Computed values

| Formula | Case | Functional | Remark | log10 of the site-normalised net rate (s⁻¹) at 150 °C, parallel reactions not considered | log10 of the site-normalised net rate (s⁻¹) at 250 °C, parallel reactions not considered | log10 of the site-normalised net rate (s⁻¹) at 350 °C, parallel reactions not considered | log10 of the site-normalised net rate (s⁻¹) at 450 °C, parallel reactions not considered |
|---|---|---|---|---|---|---|---|
| clean TiN(100) surface | reaction acetone → C3H5O* + H* (by C-H scission, on the surface's metal atoms), supercell area 1.16 nm², p<sub>gas</sub> = 10 Pa | transition-state theory on rev-vdW-DF2//r2SCAN+rVV10 | this method missed its lab check on sticking probabilities; assumes that the H is carried off | 0.3 | 0.1 | 0.1 | 0.0 |
| OH-terminated amorphous SiO<sub>2</sub> (4.1 OH nm⁻²) | reaction O-H* + GeH4 → O-GeH3* + H2, supercell area 1.45 nm², p<sub>gas</sub> = 10 Pa | transition-state theory on HSE06-D3(BJ)//r2SCAN+rVV10 | r2SCAN+rVV10 missed its lab check on sticking probabilities; one patch of a glass that a learned potential made; the adsorbed and transition states count from slightly different forms of the surface; the slab has a lower form | -16.0 | -12.7 | -10.5 | -8.8 |